DFT results

Compound & Symmetry & Theory & Result \\
\hline
Zr2SiN & P63/mmc, No. 194 & PBEsol & ω_log 20.7 meV; defect-free London length λL 45 nm; ξ_clean 189 nm; Fermi-surface variation of the superconducting energy gap Δ 64 %; λ⟨ω²⟩ 522 meV² \\
Au5Mn(010) surface & Pmmn, No. 59 & r²SCAN & E_vac − EF 4.86 eV \\